Computed values

| Formula | Symmetry | Case | Functional | Calculated smallest direct gap [eV] | experimental value |
|---|---|---|---|---|---|
| GeSi3O8 | C2 | -1% biaxial strain in the (001) plane | DFT (PBE) | 4.684 | - |
| GeSi₄ | #160 | +1% [0001] uniaxial strain | DFT (PBEsol) | 1.271 | - |
| Mo₂S₅Se₃W₂ | - | free-standing 2D crystal, uniaxial strain ε_yy = +2.4%, y in-plane and ⊥ shortest lattice vector | HSE06@PBE | 1.998 | - |
| W3MoO12 | Pmm2 | +2.4% uniaxial strain along [010], other dimensions held | PBE0@PBE | 2.567 | - |
| GeTiO3 | Pm-3m | - | DFT (PBEsol) | 2.074 | - |
| Ga₂SSe | - | free-standing 2D crystal, strained +2% along both in-plane axes | vdW-DF-cx | 1.701 | - |
| InO₃Sc | #167 | - | AM05 | 1.981 | - |
| BiPSeTe₂ | - | free-standing 2D crystal | DFT-LDA | 0.908 | - |
| GeSi5N8 | I-4 | +3% biaxial strain in the (001) plane, other dimensions held | PBE+D3 | 3.353 | - |
| Al₂As₂GaP | #156 | at 1.5 GPa | GW (G0W0@PBE) | 2.447 | - |
| antimony sulfobromide | #62 | -1% isotropic strain within the (010) plane | PBE+D3 | 1.753 | unstrained SbSBr (Pnma): optical gap = 2.22 eV (optical absorption) |
| GeSi₃ | #160 | - | HSE06@PBE | 1.783 | - |